Compound	Space group	System	Theory	Remark	Computed minimum direct band gap [eV]
rhombohedral RbGeI₃	R3m	ε_biax = +3% in the (101̄0) plane	vdW-DF-cx	doubtful: the k-mesh, or the interpolation on it, may be too coarse	0.739